Calculated properties

a-InGaZnO4 at a low density of 4.75 g/cm³, In atom (bonded to 4 O; to 5 O without the defect; 3.73 Å from the defect) at an O vacancy holding two H (charge +2; as one H on metal and a hydroxyl; the missing O was bonded to 1 In, 1 Ga and 1 Zn; nearest metals Ga at 1.8 Å, In at 2.1 Å, Zn at 2.6 Å, Ga at 3.1 Å and Zn at 3.8 Å)
functional: HSE06 on r²SCAN geometries
remark: such values missed their lab check, which had only other elements; a learned potential made the glass; the sign means little, as η is near 1
quadrupole coupling C_Q of ¹¹⁵In: -317 MHz